First-principles data

When the Na-Li pair (Na_{Mg}–Li_{Mg}) in magnesia (charge -1, spin 1/2, about Cs symmetry, nucleus: Li with 5 O at 1.98 to 2.20 Å, part of the defect, 2.42 Å from the atom with the most spin) is calculated with r2SCAN on HSE06 geometries (remark: HSE06, which gave the structure, may spread the hole too far), the isotropic ⁷Li hyperfine coupling a is -3.24 MHz, the axial ⁷Li hyperfine coupling b (A∥ = a + 2b) is 1.15 MHz, the quadrupole coupling eQVzz/h of ⁷Li is -0.02 MHz and the net spin on the atom (in its Voronoi cell) is -0.001 electrons. We ran HSE06 on the Li-Hf pair (Li_{Al}–Hf_{Al}) in aluminum nitride (charge 0, spin 1/2, about C1 symmetry, nucleus: Li with 4 N at 1.92 to 2.26 Å, part of the defect, 2.26 Å from the atom with the most spin) and found that its isotropic ⁷Li hyperfine coupling a is -2.39 MHz, its axial ⁷Li hyperfine coupling b (A∥ = a + 2b) is 3.45 MHz, its quadrupole coupling eQVzz/h of ⁷Li is -0.31 MHz, its field-gradient asymmetry η is 0.77, its net spin on the atom (in its Voronoi cell) is 0.033 electrons and its net p spin on the atom (in its PAW sphere) is 0.003 electrons. When the Li-Lu pair (Li_{i}–Lu_{Hf}) in monoclinic hafnia (charge +1, spin 1/2, about C1 symmetry, nucleus: Li with 5 O at 1.80 to 2.31 Å, 2 Hf at 2.48 to 2.75 Å and 1 Lu at 2.60 Å, part of the defect, 3.43 Å from the atom with the most spin) is calculated with PBEsol on HSE06 geometries, the isotropic ⁷Li hyperfine coupling a is -0.57 MHz, the axial ⁷Li hyperfine coupling b (A∥ = a + 2b) is 0.38 MHz, the quadrupole coupling eQVzz/h of ⁷Li is 0.27 MHz and the net spin on the atom (in its Voronoi cell) is 0.000 electrons. When the S-Li pair (S_{O}–Li_{Ga}) in beta-gallium(III) oxide (C2/m) (charge -1, spin 1/2, on the Ga site with 4 O at a mean 1.84 Å and the O site with 3 Ga at a mean 1.91 Å, about Cs symmetry, nucleus: Li with 3 O at 1.82 to 1.83 Å and 1 S at 2.37 Å, part of the defect, 2.37 Å from the atom with the most spin) is calculated with PBEsol on HSE06 geometries (remark: this charge is never the stable one), the isotropic ⁷Li hyperfine coupling a is -1.97 MHz, the axial ⁷Li hyperfine coupling b (A∥ = a + 2b) is 1.23 MHz, the quadrupole coupling eQVzz/h of ⁷Li is -0.34 MHz and the net spin on the atom (in its Voronoi cell) is 0.008 electrons. We ran HSE06 on the H-Li pair (H_{i}–Li_{Ga}) in gallium(III) nitride (charge +1, spin 1, about Cs symmetry, nucleus: Li with 4 N at 1.91 to 2.25 Å, 1 H at 2.01 Å and 3 Ga at 2.55 to 2.59 Å, part of the defect, 2.05 Å from the atom with the most spin) and found that its isotropic ⁷Li hyperfine coupling a is 8.87 MHz, its axial ⁷Li hyperfine coupling b (A∥ = a + 2b) is 2.26 MHz, its quadrupole coupling eQVzz/h of ⁷Li is 0.27 MHz, its field-gradient asymmetry η is 0.65, its net spin on the atom (in its Voronoi cell) is 0.074 electrons and its net s spin on the atom (in its PAW sphere) is 0.002 electrons.